Simulation summary

With rev-vdW-DF2, we obtain for CHCHCCHCH(a) → CHCHCCHC(a) + H(a) on the Al-terminated (100) face of NiAl (remark: this method missed its lab check) a reaction barrier measured from the adsorbed reactant of 2.07 eV. With RPBE//rev-vdW-DF2, we obtain for the reaction Rh(acac)3* → Rh(acac)2* + acac* on Rh(211) precovered with 0.6 CH3 per nm² (1.78 nm² cell, acac: acetylacetonate) (remark: DFT didn't follow the whole path) a reaction barrier measured from the adsorbed reactant of 1.53 eV. With RPBE//rev-vdW-DF2, we obtain for CH3CH(CH3)OH(ads) → CH3C(CH3)OH(ads) + H(ads) on chd-precovered (1.9 nm⁻²) Ru(0001) (1.59 nm² cell, chd: 1,3-cyclohexadiene) (remark: the reactant is unbound in this method, so this means little) a reaction barrier measured from the adsorbed reactant of 1.18 eV. Calculations on the elementary step OCCH2CC(O)O* + * → CCH2CC(O)O* + O* on Ir(100) with rev-vdW-DF2 (remark: this method missed its lab check) yield a reaction barrier measured from the adsorbed reactant of 1.02 eV. Calculations on the reaction HBr* → Br* + H* on Si-terminated tetragonal MoSi2(112) precovered with 6.5 Br per nm² (1.24 nm² cell) with r2SCAN+rVV10//rev-vdW-DF2 (remark: the same calculation in rev-vdW-DF2 missed its lab check on clean surfaces' barriers; the surface itself rearranges; the layer has a lower arrangement that the search missed) yield a reaction barrier measured from the adsorbed reactant of 0.29 eV. Calculations on the reaction Al(dmap)(CH3)* → Al(dmap)* + CH3* on Al/Cu-terminated θ-CuAl2(101) (dmap: 1-dimethylamino-2-propoxide) with RPBE//rev-vdW-DF2 yield a reaction barrier measured from the adsorbed reactant of 1.13 eV.